First-principles data

compound & space group & functional & result \\
\hline
monoclinic Cl6 Sb1 Tl1 & #15 & r2SCAN+rVV10 & 6s orbital population per Tl atom (occupied states) 2.0; mean energy of the filled thallium 6s states measured from the valence band edge -2.42 eV; 6p orbital population per Tl atom (occupied states) 0.7; 5s orbital population per Sb atom (occupied states) 1.3; mean energy of the filled antimony 5s states measured from the valence band edge -10.04 eV; 5p orbital population per Sb atom (occupied states) 2.2 \\
Sr3Pd4Al2 & C2/m & r2SCAN & 4d orbital population per Pd atom (occupied states) 9.5; normalized first moment of the occupied Pd 4d projected density of states about EF -3.18 eV; 3p orbital population per Al atom (occupied states) 2.4; normalized first moment of the occupied Al 3p projected density of states about EF -2.53 eV \\